Q: What does HISS+SOC give for Sc3Se2S2 (C2/m, monoclinic)?
A: The calculated VBM–CBM gap is 0.0 eV.

Q: What does OFR2 give for HfFe5 (F-43m) (at 5 GPa)?
A: The cell volume per atom is 12 Å³/atom.

Task: estimate the DFT-r2SCAN result for FeCu4S4 (I-42m, tetragonal) (ε_[001] = +1%, uniaxial).
Answer: density of electronic states g(E) within roughly 0.2 eV on either side of the Fermi level 0.327 states/eV per atom, spin polarization around the Fermi energy 90.79 %, maximum local spin moment 3.277 Bohr magnetons, E_strain 0.368 meV per atom and applied uniaxial stress (σ > 0 for tension) 0.657 GPa

Q: What does DFT-HSE06 give for Zn5S3Te2 (C2, monoclinic) (ε_[010] = -3%, uniaxial)?
A: The lattice parameter along the a axis is 12.88 Å, the b-axis lattice constant is 5.539 Å, the c-axis length is 9.122 Å, the mass per unit volume is 4.889 g/cc, the average nearest-neighbour interatomic distance is 2.413 Å and the minimum distance from Zn to its nearest neighbors is 2.356 Å.

Task: estimate the AM05 result for LaAlF6 (R-3, rhombohedral) (remark: without LO-TO splitting).
Answer: highest optical phonon frequency at Γ 632 cm⁻¹

Task: estimate the SevenNet-0 (machine-learned potential) result for Ti4MoCu3 (P4mm, tetragonal).
Answer: lowest optical phonon frequency at Γ (imaginary shown as negative) -27.69 cm⁻¹

Q: What does DFT-r2SCAN give for TaTi2SiC4 (P3m1, trigonal)?
A: The E_f is -0.2 eV/atom.

Task: estimate the MACE-MPA-0 (machine-learned potential) result for Ag2TiSe3 (Imm2, orthorhombic).
Answer: bulk modulus K 38 GPa

Q: What does HSE06+D3 give for N2O (Pnma) (at 4 GPa)?
A: The lattice parameter along the a axis is 5.599 Å, the b-axis lattice constant is 5.184 Å, the c-axis length is 5.112 Å, the mass per unit volume is 1.970 g/cc, the average nearest-neighbour interatomic distance is 1.143 Å and the minimum distance from O to its nearest neighbors is 1.185 Å.
As measured, N2O (solid, Pa-3) at ambient pressure has a density of 1.605 g/cm³ (78 K).

Task: estimate the DFT-PBEsol result for SrMgCu2Ge2 (P-3m1, trigonal).
Answer: cell volume per atom 19 Å³/atom

Task: estimate the DFT-r2SCAN result for MgZn4SeTe4 (Imm2, orthorhombic).
Answer: lattice parameter along the a axis 4.308 Å, b-axis lattice constant 4.310 Å, c-axis length 30.50 Å, mass per unit volume 5.132 g/cc, average nearest-neighbour interatomic distance 2.617 Å and minimum distance from Zn to its nearest neighbors 2.519 Å

Task: estimate the DFT-r2SCAN result for OsPSb (Pmn2_1, orthorhombic).
Answer: cell volume per atom 18 Å³/atom